DFT results

[r2SCAN-D4//ωB97X-D3(BJ)] e + CF₃CH₂CHF₂ → F + CHF₂CH₂CF₂+ + 2e (dissociative ionization, gas phase), parent molecule: 1,1,1,3,3-pentafluoropropane: thermochemical threshold at 0 K = 13.24 eV